compound  system  theory  remark  Zn 2p3/2 chemical shift referenced to the substrate's own Zn 2p3/2 line [eV]
hydroxylated (0001) surface of wurtzite ZnO with 5.6 bridging OH groups per nm²  surface Zn atom (bonded to 4 O; 1.3 Å below the adsorbate-free surface's top heavy atom; one of 4 alike) beside intact adsorbed SiF4, adsorbed at a surface density of 0.92 × 10¹⁴ per cm²  PBEsol ΔSCF on r²SCAN+rVV10 geometries  its lab check passed, but had no case like this; the slab has an unscreened polarization field; the slab's own field lowers the top's lines by roughly 0.2 eV against the substrate's; a bond of the surface opens  0.33